crystal & symmetry & case & functional & remark & result \\
\hline
tetragonal Sc$_3$NbCo$_4$ & I4/mmm & - & r²SCAN+SOC & - & orbital moments (spins along c, Co) 0.040 μB; orbital moments (spins along a, Co) 0.041 μB \\
La2RuPt3P4 & P-4m2 & - & r²SCAN & metallic, and in good metals electrons carry most of the heat & bulk over shear modulus 2.45; longitudinal sound speed 4.82 km/s; transverse sound speed 2.48 km/s; mean sound speed 2.78 km/s; Debye temperature 318 K; minimum lattice thermal conductivity 0.80 W/(m K) \\
monoclinic praseodymium aluminum borate & C2/c & - & r²SCAN & - & volume 9 Å³ per atom \\
tetragonal Ca$_2$Y$_4$Sb$_3$N$_2$ & I4/mmm & Mössbauer hyperfine parameters of 121Sb & r²SCAN+rVV10 & - & mean isomer shift against InSb 1.80 mm/s \\
rhombohedral Zr$_3$VF$_{15}$ & R$\bar{3}$c & - & r²SCAN+U & - & effective density of valence states at 300 K 2.6e+21 per cm³; distance to the next valence band of its spin 0.00 eV; distance to the valence top of the other spin 2.94 eV \\
monoclinic Sr$_4$Ca$_3$Pd$_2$ & C2/m & - & r²SCAN & - & formation energy -0.3 eV per atom \\
tetragonal CaCuSeF & P4/nmm & - & r²SCAN & - & elastic constant (C11) 145 GPa; elastic constant (C12) 35.2 GPa; elastic constant (C13) 52.9 GPa; elastic constant (C33) 99.1 GPa; elastic constant (C44) 34.4 GPa; elastic constant (C66) 26.1 GPa \\
hexagonal Zr$_6$NiBi$_2$ & P$\bar{6}$2m & - & r²SCAN & - & states at Fermi level with spin-orbit coupling 0.73 per eV per atom \\